V₁₀Si₆C [P-31m, No. 162], substitutional Ta on the vanadium site (Ta_{V}) (site 3 of 3), 1 in 20 by HSE06 => near-Fermi-level density of states (DOS, window half-width ≈ 0.4 eV) 0.473 states/eV per atom
ordered NiZr₀.₂₅Ti₀.₇₅ [I4/mmm, No. 139] by PBEsol => net magnetic moment μ 0.0 μ_B/atom
Ti6Al3C2N [P6322] by LDA (remark: doubtful: it includes the strain energy of another functional's geometry) => formation energy from the elements -1.0 eV atom⁻¹
Co₂Ni₃Cu [P-3m1, No. 164], neutral Ni vacancy (V_{Ni}), 36-atom cell by r2SCAN => near-Fermi-level density of states (DOS, window half-width ≈ 0.4 eV) 0.961 states/eV per atom, electron spin polarization in an energy window around EF -70.54 %, total spin magnetic moment of the cell 33.38 μ_B, largest single-site spin moment (m_max) 2.021 μ_B
HfCo₅ [F-43m, No. 216], neutral Co antisite on the Hf site (Co_{Hf}), 24-atom cell by PBEsol => near-Fermi-level density of states (DOS, window half-width ≈ 0.4 eV) 1.310 states/eV per atom, electron spin polarization in an energy window around EF -65.02 %, total spin magnetic moment of the cell 30.7 μ_B, largest single-site spin moment (m_max) 1.769 μ_B
SnPbS₂ [Pmmm, No. 47], neutral S vacancy (V_{S}) (next to 6 Pb), 24-atom cell, from the pure elements by vdW-DF-cx (remark: doubtful: it includes the strain energy of another functional's geometry) => E_form 2.5 eV
K2NaSbCl6 [R3], neutral Sb-on-Cl antisite (site 1 of 2), 30-atom cell, from the pure elements by r2SCAN => E_form 3.4 eV
RuRhCo [P3m1], neutral Ru-on-Co antisite, 27-atom cell by r2SCAN => near-Fermi-level density of states (DOS, window half-width ≈ 0.4 eV) 1.128 states/eV per atom, electron spin polarization in an energy window around EF -11.76 %, largest single-site spin moment (m_max) 1.995 μ_B
Zr₂Ge [P-62m, No. 189], (10-10) surface plane, 19.2 Å film by PET-OMAD-S (machine-learned potential) => γ_surf 1.8 J m-2
Yb₃Si₅ [P31m, No. 157], substitutional Sn on the Si site (Sn_{Si}) (3-fold site), 1 in 15 by PET-OMat-S (machine-learned potential) => ΔE_sub 0.6 eV
TiFe2Si [Fm-3m], (110) surface, 8.0 Å film by PBEsol => γ_surf 3.0 J m-2
Bi₄Sb₂SeTe₈ [Cm, No. 8], ultrathin sheet, 1 layer by r2SCAN+D3(BJ) (remark: doubtful) => ionisation energy 5.4 eV